Computed values

Calculations on KAuH<sub>2</sub>O<sub>2</sub> (Pm) with PBEsol yield a mean Au-site bond distance (CN = 9) of 2.487 Å.